Calculated properties

compound & space group & theory & volume [Å³ per atom] \\
\hline
Al4PBi2Sb & P3m1 & r²SCAN & 28.5 \\